Ag2InSn (P4/mmm, tetragonal) by SevenNet-0 (machine-learned potential) (remark: doubtful: it relaxed to a cell whose proportions differ from the given one's by over 8%; without LO-TO splitting) => highest zone-center phonon frequency 99 cm⁻¹
C3Ta2Zr (Immm, orthorhombic) by PET-OMAD-S (machine-learned potential) (remark: without LO-TO splitting) => highest zone-center phonon frequency 644 cm⁻¹
ScAu (Pm-3m) by PET-OMAD-S (machine-learned potential) (remark: without LO-TO splitting) => highest zone-center phonon frequency 150 cm⁻¹
fluorite-type Al2Pt by PBEsol (remark: without LO-TO splitting) => highest zone-center phonon frequency 298 cm⁻¹